Calculated properties

## In$_{2}$GaAl$_{3}$P$_{2}$N$_{4}$ (P1, triclinic)
DFT (PBEsol) results
remark: doubtful: it includes the strain energy of another functional's geometry
energy of mixing from In2GaAl3N6 and In2GaAl3P6 in the P31m structure: 81.80 meV/atom